| compound | symmetry | system | functional | remark | result |
|---|---|---|---|---|---|
| Si-Ge bond breaking by F⁻(aq) in SiGe modeled as a Si(GeH3)2(OH)-GeH3 cluster | - | explicit solvation by 3 further H2O, 1 mol dm⁻³ etchant, by an associative mechanism | ωB97M-V/SMD//B3LYP-D4 | this method missed its lab check; ωB97M-V's barriers for Ge and SiGe are far above those from measured etch rates | gas-phase electronic term ΔE‡_gas of the Gibbs energy of activation at 25 °C -119.9 kJ mol⁻¹; ΔΔG‡_solv (continuum model, 25 °C) 90.3 kJ mol⁻¹; contribution of the zero-point energy change to the free energy of activation at 25 °C 11.2 kJ mol⁻¹; thermal enthalpy component of the free energy barrier at 25 °C -3.6 kJ mol⁻¹; −TΔS contribution to ΔG‡ at 25 °C 66.0 kJ mol⁻¹ |
| HfZrO4 | Pc | vacancy of O next to a vacancy of Zr, polar orthorhombic phase, Hf and Zr in alternate (001) planes, charge -2, on the O site with 2 Zr at 2.04 to 2.16 Å and 1 Hf at 2.13 Å | r²SCAN | such values missed their lab check | initial-state O 1s BE shift vs. pristine bulk (one atom at 3.1 Å from the defect center, lower-valued of 2 distinct environments there) -1.05 eV; initial-state O 1s core-level shift (CLS, binding-energy scale) from pristine bulk for one atom in the shell 3.1 Å from the defect center, higher in value of the shell's 2 site classes -0.24 eV; defect-induced change in the 1s binding energy of one oxygen atom 3.2 Å from the center of the defect (initial-state model, relative to the perfect crystal) 0.15 eV; defect-induced change in the 1s binding energy of one oxygen atom 3.3 Å from the center of the defect (initial-state model, relative to the perfect crystal) -0.09 eV; initial-state O 1s BE shift vs. pristine bulk (one atom at 3.4 Å from the defect center, lower-valued of 2 distinct environments there) -0.93 eV; initial-state O 1s core-level shift (CLS, binding-energy scale) from pristine bulk for one atom in the shell 3.4 Å from the defect center, higher in value of the shell's 2 site classes -0.22 eV |
| non-crystalline SiO2 carrying 4.1 OH per nm² of surface | - | C atom (in C4H12N, which has no bond to the surface; bonded to 2 H, N and C; one of 2 alike) of reacted HNEt2 (turned into C4H12N (with H from the slab, with no bond to the surface)), adsorption density 0.69 nm⁻² | HSE06 ΔSCF on r²SCAN+rVV10 geometries | not checked against measurements; one small patch, and a learned potential made the glass; the surface is metastable, as it has a lower form; other products may be lower | core-level C 1s binding-energy shift (relative to C bonded to 2 H, N and C in gaseous HNEt2) 1.02 eV |
| the reaction cyclo[CCCH2CHCHCHCHCH]* → cyclo[CCCH2CHCHCCHCH]* + H* on Al/Ir-terminated IrAl(110) | - | - | rev-vdW-DF2 | - | dTS(C-H), breaking bond 1.70 Å; ν_imag of the transition state (magnitude, slab frozen) 844 cm^-1; net Bader charge on the adsorbate in the activated complex -1.06 e; ZPE(TS) − ZPE(reactant state) -0.21 eV |
| clean Ru(0001) | - | band of the skeletal bend at N bonded to two C, Hf and Ru (mixed with the rock of CH3 bonded to N; the higher in wavenumber of 2 such; 2 modes per cell) at the reacting site after the step Hf(NMe2)4 → Hf(NMe2)3* + NMe2*, in-plane cell area of 1.0 nm² | r²SCAN+rVV10 | such values missed their lab check in r2SCAN+rVV10; the product may have lower forms | harmonic vibrational frequency of the band's lowest mode 518 cm^-1; highest harmonic frequency in the band 526 cm^-1 |
| amorphous Si3N4 with 4.3 NH2 and 4.3 NH per nm² | - | N atom (bonded to 2 C and Sn; one of 3 alike) of intact adsorbed Sn(NMe2)4, coverage 0.86 per nm² | r²SCAN ΔSCF on r²SCAN+rVV10 geometries | not checked against measurements; one small patch, and a learned potential made the glass; the surface is metastable, as it has a lower form; partly dissociated, with a bond stretched by over 18%; a bond of the surface opens | N 1s XPS peak shift in binding energy, referenced to the N site bonded to 2 C and Sn in the gas-phase TDMASn precursor -0.94 eV; initial-state N 1s CLS (ref.: N bonded to 2 C and Sn in gas-phase Sn(NMe2)4) 0.03 eV; final-state (screening) part of the N 1s shift (relative to N bonded to 2 C and Sn in gaseous Sn(NMe2)4) -0.97 eV |
| polar orthorhombic (Pca21) HfO2 with Si on 6.25% of the cation sites | - | (001) film at -1% biaxial strain, one quasi-random Hf30Si2O64 cell, uniform polarization reversal through the tetragonal structure | GGA-PBEsol | not checked against measurements; the tetragonal structure is distorted | switching barrier Eb 52.0 meV per formula unit; reaction energy of polarization switching, E_final − E_initial, without dopant rearrangement 13.0 meV per formula unit; spontaneous polarisation along c, taken as half the switched charge 47.8 μC/cm2 |
| Rh | Fm-3m | randomly placed Al atoms on Rh sites, 5.8 per 100 lattice sites, atoms at rest, averaged over directions | PBEsol + Kubo-Greenwood | not checked against measurements | residual electrical resistivity 19.9 uOhm cm; residual resistivity per unit defect concentration 3.4 μΩ cm per % of sites |